First-principles data

When sulfur at the carbon position in 4H-carborundum (4H polytype, charge 0, Cs symmetry, atom: the defect's S, with 4 Si as neighbours) is calculated with r2SCAN, the highest local vibrational mode (LVM) frequency with only this atom allowed to move is 416 cm-1, the second-highest vibrational wavenumber from the single-atom partial Hessian (all other atoms frozen) is 413 cm-1 and the Einstein wavenumber along the softest principal axis (all other atoms fixed) is 334 cm-1.
When Al on B's site next to C on B's site in h-BN (P63/mmc) (at the measured lattice, charge 0, C1 symmetry, atom: the defect's C, with 3 N as neighbours) is calculated with PBEsol, the highest local vibrational mode (LVM) frequency with only this atom allowed to move is 1195 cm-1.
When a complex of boron at the aluminum position and sulfur at the nitrogen position in AlN (aluminium nitride) (charge +1, Cs symmetry, atom: the defect's B, with 3 N and 1 S as neighbours) is calculated with PBEsol at r2SCAN's lattice, the highest local vibrational mode (LVM) frequency with only this atom allowed to move is 699 cm-1.
We ran r2SCAN on O on P's site next to Si on Ga's site in zinc-blende GaP (F-43m) (charge 0, Cs symmetry, atom: the defect's Si, with 1 O and 3 P as neighbours) and found that its highest local vibrational mode (LVM) frequency with only this atom allowed to move is 572 cm-1, its second-highest vibrational wavenumber from the single-atom partial Hessian (all other atoms frozen) is 402 cm-1 and its Einstein wavenumber along the softest principal axis (all other atoms fixed) is 343 cm-1.
We ran RPBE at r2SCAN's lattice on a substitutional fluorine dopant in cubic diamond (carbon) (charge -2, C1 symmetry, atom: the defect's F, with 1 C as neighbours) and found that its highest local vibrational mode (LVM) frequency with only this atom allowed to move is 847 cm-1.
When a complex of scandium at the hafnium position and silicon at the hafnium position in o-hafnium(IV) oxide (#29) (charge -2, C1 symmetry, atom: the defect's Si, with 3 O as neighbours) is calculated with r2SCAN, the highest local vibrational mode (LVM) frequency with only this atom allowed to move is 540 cm-1, the second-highest vibrational wavenumber from the single-atom partial Hessian (all other atoms frozen) is 518 cm-1 and the Einstein wavenumber along the softest principal axis (all other atoms fixed) is 426 cm-1.
When N on O's site next to W on Hf's site in HfZrO4 (Pc) (polar orthorhombic phase, Hf and Zr in alternate (001) planes, charge +3, at a 3-fold site of O, C1 symmetry, atom: the defect's N, with 1 O, 1 W and 1 Zr as neighbours) is calculated with r2SCAN (remark: the structure may be metastable in r2SCAN), the highest local vibrational mode (LVM) frequency with only this atom allowed to move is 864 cm-1, the second-highest vibrational wavenumber from the single-atom partial Hessian (all other atoms frozen) is 610 cm-1 and the Einstein wavenumber along the softest principal axis (all other atoms fixed) is 387 cm-1.
When sulfur at the oxygen position in bixbyite diindium trioxide (charge 0, C1 symmetry, atom: the defect's S, with 4 In and 2 O as neighbours) is calculated with r2SCAN, the highest local vibrational mode (LVM) frequency with only this atom allowed to move is 449 cm-1, the second-highest vibrational wavenumber from the single-atom partial Hessian (all other atoms frozen) is 310 cm-1 and the Einstein wavenumber along the softest principal axis (all other atoms fixed) is 282 cm-1.